Simulation summary

With transition-state theory on HSE06-D3(BJ)//r2SCAN+rVV10, we obtain for the reaction Si-H* + Hf(NEtMe)4 → Si-NEtMe* + HfH(NEtMe)3 (Hf(NEtMe)4 = tetrakis(ethylmethylamido)hafnium) on α-cristobalite SiO2(101) with 4.9 Si-H per nm² (1.63 nm² cell, gas at 10 Pa) (remark: r2SCAN+rVV10 missed its lab check on sticking probabilities; an unconfirmed saddle; with estimated vibrations) a log10 of the net rate per site in s⁻¹, ignoring competing reactions (150 °C) of -3.1, a log10 of the net rate per site in s⁻¹, ignoring competing reactions (250 °C) of -3.7, a log10 of the net rate per site in s⁻¹, ignoring competing reactions (350 °C) of -4.1 and a log10 of the net rate per site in s⁻¹, ignoring competing reactions (450 °C) of -4.3.